Calculated properties

Fe (space group Im-3m), manganese replacing iron at the pure edge (1/2)⟨111⟩ dislocation, 1/2⟨111⟩(110) slip system, dislocation line along ⟨112⟩, one defect every 7.0 Å along the dislocation / RPBE / nearest-neighbor distance of Mn in the bulk 2.49 Å / Löwdin atomic charge on Mn (bulk) 0.31 e